Computed values

GGA-PBEsol run on YRhIn2 (Cmcm), +0.8% biaxial strain in the (100) plane finished: lowest optical phonon at the zone centre (negative if imaginary) = 81.33 cm⁻¹
r2SCAN+D3(BJ)-ATM run on ordered In₀.₈Ga₀.₂P (I4̄, tetragonal) finished: lowest optical phonon at the zone centre (negative if imaginary) = 80.15 cm⁻¹
HSE run on AlAsO4 (P21) finished: lowest optical phonon at the zone centre (negative if imaginary) = -30.39 cm⁻¹
HSE run on WMo2Ni (I4/mmm) finished: lowest optical phonon at the zone centre (negative if imaginary) = 153.1 cm⁻¹
PET-OMat-S (machine-learned potential) run on Ti4WIn3 (P4/mmm) finished: lowest optical phonon at the zone centre (negative if imaginary) = 68.31 cm⁻¹
DFT-LDA run on epsilon-indium(II) selenide, shear strain of +2.25% between the [11̄00] and [0001] directions finished: lowest optical phonon at the zone centre (negative if imaginary) = 16.93 cm⁻¹
PET-MAD-S 1.6 (machine-learned potential) run on SrSF (C2/m, monoclinic) finished: lowest optical phonon at the zone centre (negative if imaginary) = 93.18 cm⁻¹
GFN1-xTB (tight binding) run on B₄N₂PAs (P3m1, trigonal), under 3 GPa finished: lowest optical phonon at the zone centre (negative if imaginary) = 128.9 cm⁻¹
HISS run on Zn₂CdS₂Se (C222, orthorhombic), +1.5% equibiaxial strain in (001) finished: lowest optical phonon at the zone centre (negative if imaginary) = 39.07 cm⁻¹
GGA-PBEsol run on ordered In₀.₂₅Al₀.₇₅Sb (P3m1, trigonal), +1% equibiaxial strain in (112̄0) finished: lowest optical phonon at the zone centre (negative if imaginary) = 31.86 cm⁻¹
r²SCAN run on Pb₂BaN₂ (P3̄m1, trigonal), in the BaCd₂N₂ lattice finished: lowest optical phonon at the zone centre (negative if imaginary) = 91.90 cm⁻¹
HSE run on ZrAgGa2 (P4/mmm) finished: lowest optical phonon at the zone centre (negative if imaginary) = 93.28 cm⁻¹
r²SCAN run on magnesium dioxide (MgO₂) (Pa3̄, cubic) finished: lowest optical phonon at the zone centre (negative if imaginary) = 228.0 cm⁻¹, mean lattice thermal conductivity at 300 K = 40.42 W/(m K), mean lattice thermal conductivity at 300 K with a single isotope of each element = 43.09 W/(m K)
MACE-MPA-0 (machine-learned potential) run on NbRhCo4 (F-43m) finished: lowest optical phonon at the zone centre (negative if imaginary) = 94.18 cm⁻¹
DFT-LDA run on stannite SnCdCu₂Te₄ finished: lowest optical phonon at the zone centre (negative if imaginary) = 44.65 cm⁻¹
HSE run on TaPt (Pmma), +2% uniaxial strain along [001] finished: lowest optical phonon at the zone centre (negative if imaginary) = 47.57 cm⁻¹